Simulation summary

CdLi2S2Se2Si [Fmm2, no. 42] / DFT-PBEsol / elastic Debye temperature: 255.9 K